Simulation summary

Q: What does r2SCAN on HSE06 geometries give for a Si–O defect pair (Si_Zr–O_i) in monoclinic ZrO2 (charge -1, spin 1/2, about C1 symmetry, nucleus: Zr with 7 O at 2.08 to 2.21 Å, 3.28 Å from the atom with the most spin) (remark: this charge is never the stable one; the isotropic part is numerically unsure by about 3 MHz; the isotropic part lacks core polarization; in a test radical the isotropic part was over 25% off the all-electron value)?
A: The a_iso(⁹¹Zr) is 5.33 MHz.